First-principles data

crystal  space group  functional  result
K2SnS3  P-1  r²SCAN+rVV10 shifted to the HSE06 gap  refractive index at 589 nm (at 15° from a) 2.01; refractive index at 589 nm (at 31° from c) 2.12; refractive index at 589 nm (nearly perpendicular to the ac plane) 2.15
AgCr$_{3}$O$_{8}$  C2/m  r²SCAN+U shifted to the HSE06 gap  refractive index at 589 nm (at 33° from c) 2.53; refractive index at 589 nm (along b) 2.67; refractive index at 589 nm (at 35° from a) 2.92
AcLaRb$_{2}$Se$_{4}$  P2/m  r²SCAN+rVV10 shifted to the HSE06 gap  refractive index at 589 nm (perpendicular to the ab plane) 2.23; refractive index at 589 nm (along b) 2.37; refractive index at 589 nm (along a) 2.37
Co$_{3}$Mn$_{3}$O$_{16}$Ti$_{2}$  Cm  r²SCAN+U shifted to the HSE06 gap  refractive index at 589 nm (at 22° from c) 2.71; refractive index at 589 nm (along b) 2.93; refractive index at 589 nm (at 23° from a) 2.95